Compound  Space group  Case  Method  Remark  Result
(100)-oriented ABW-type CsFeSiO₄ surface  -  -  r²SCAN+U  may be polar  γ_surf 0.9 J/m^2
CaCu₁₅ZnGa₁₅Te₃₂  P1, triclinic  -  r2SCAN meta-GGA  -  volume per atom 28 Å³/atom
AlSnTaO₆  P4₂nm, tetragonal  neutral O vacancy (V_O)  r2SCAN meta-GGA  -  M_tot(with vacancy) − M_tot(pristine) 0.00 μB
Li3Ba2AgTe4  P-3m1  -  HSE06 hybrid DFT  -  calculated band gap E_g 2.5 eV